DFT results

With r2SCAN ΔSCF on r2SCAN+rVV10 geometries, we obtain for a surface Ru atom (bonded to 6 Al and 4 Ru, and to F and Ta of the adsorbate; 0.1 Å above the adsorbate-free surface's top heavy atom; one of 2 alike) beside intact adsorbed TaF5 on bare RuAl (110) substrate (θ = 1.00 nm⁻²) (remark: its lab check passed, but had no case like this) a XPS chemical shift of Ru 3d5/2 from the substrate component of 0.19 eV, a Ru 3d5/2 CLS in the initial-state approximation, relative to the substrate peak of 0.23 eV and a final-state relaxation term in BE(Ru 3d5/2) − BE(substrate Ru 3d5/2) of -0.04 eV.